Computed values

When rhombohedral HfNb₂VC₄(112̄0) (space group R3m) (6.3 Å film) is calculated with DFT-PBE, the surface energy is 3.02 J m⁻². When rhombohedral K₄BePAs(112̄0) (space group R3m) (14.2 Å film) is calculated with DFT-PBE, the surface energy is 0.31 J m⁻². When the (100) surface of TiO2-II (space group Pbcn) (6.8 Å film) is calculated with DFT-PBEsol, the surface energy is 1.28 J m⁻². In experiments on TiO2 (rutile, P42/mnm), the mean surface energy is 2.2 J/m² (surface enthalpy). When cubic ScAg₂Al(110) (space group Fm3̄m) (9.2 Å film) is calculated with DFT-PBEsol, the surface energy is 1.38 J m⁻². We ran DFT-PBE on orthorhombic CoNiB(010) (space group Ima2) (7.5 Å film) and found that its surface energy is 2.71 J m⁻². We ran optB88-vdW on orthorhombic ditantalum pentoxide(010) (space group Cmmm) (6.6 Å film) (remark: doubtful: it includes the strain energy of another functional's geometry) and found that its surface energy is 0.97 J m⁻². When InGaO₃ II(101̄0) (8.6 Å film) is calculated with SevenNet-l3i5 (machine-learned potential), the surface energy is 0.86 J m⁻². When orthorhombic TaW(100) (space group Cmmm) (11.2 Å film) is calculated with PW91 (remark: doubtful: it includes the strain energy of another functional's geometry), the surface energy is 3.43 J m⁻². We ran PET-OMat-S (machine-learned potential) on the (11-20) surface of Zn2SSe (space group P3m1) (7.9 Å film) and found that its surface energy is 0.28 J m⁻². When hexagonal CaFCl(112̄0) (space group P6₃/mmc) (5.9 Å film) is calculated with DFT-PBE, the surface energy is 0.50 J m⁻². We ran DFT-PBEsol on cubic Cs₂NaScI₆(110) (space group Fm3̄m) (16.8 Å film) and found that its surface energy is 0.12 J m⁻². We ran DFT-r2SCAN on hexagonal AgAuIn₂O₄(112̄0) (space group P6̄m2) (4.9 Å film) (remark: doubtful: it includes the strain energy of another functional's geometry) and found that its surface energy is 1.07 J m⁻².